Simulation summary

Calculations on monoclinic indium gallium aluminum antimonide (In$_{2}$GaAlSb$_{4}$) (Cm) with r2SCAN yield a hole effective mass m$_{h}$* harmonically averaged over directions of 0.068 mₑ.

With PBE, we obtain for tetragonal Al$_{2}$NP (P$\bar{4}$m2) a hole effective mass m$_{h}$* harmonically averaged over directions of 0.490 mₑ, a modulus of rigidity (Hill average) of 64.00 GPa, a Hill-averaged Young's modulus of 163.3 GPa, a c$_{11}$ of 227.6 GPa and a c$_{12}$ of 65.00 GPa.